Calculated properties

(105) tetragonal Fe5SiB2 surface (space group I4/mcm) by r2SCAN → surface energy per unit area 2.53 J m-2
chalcopyrite CuInSe2 (space group I-42d) by HSE06 → calculated bandgap 0.78 eV [experiment: band gap 1.04 eV (chalcopyrite)]
(13-3) monoclinic YSc2Ge6SbTe12 surface (space group C2/m), slab: large by the study of adsorption in HSE06 (starting from r2SCAN's structures) → HSE06 adsorption energy of CO -0.65 eV
hexagonal titanium osmium silicide (Ti2Os3Si) (space group P63/mmc) by r2SCAN → shear modulus G 39 GPa, Young modulus 110 GPa
tetragonal Gd3Ni2B2N3 (space group I4/mmm) by r2SCAN → atomic volume 12.4 Å³ per atom
LaInSb (space group P4/nmm) by PBEsol → atomic volume 31.2 Å³ per atom
orthorhombic Gd3Al4SiO11N (space group F222), site: Gd5 by PBEsol, at the excited state's structure → E_CBM − E(Ce³⁺ 5d) 0.44 eV
cubic cerium copper aluminum oxide (CeCu3Al4O12) (space group Im-3) by r2SCAN → atomic volume 9.1 Å³ per atom
orthorhombic calcium magnesium telluride (CaMgTe2) (space group Pnma) by HSE06 → calculated smallest valence-to-conduction band separation at the same k-point 2.42 eV, calculated electronic band gap Eg with SOC included 2.16 eV
monoclinic lithium vanadium arsenide (Li7VAs4) (space group C2/c), (10-1) face by r2SCAN+rVV10 → surface energy per unit area 0.73 J m-2
In2Ta3S6 (space group R32), (0001) surface by r2SCAN (remark: on (0001), next to In) → r2SCAN dissociative adsorption energy of H2 (adjacent fragments) 0.92 eV
tetragonal strontium aluminum germanide (SrAl2Ge2) (space group I4/mmm), (105) face by r2SCAN → work function φ 3.32 eV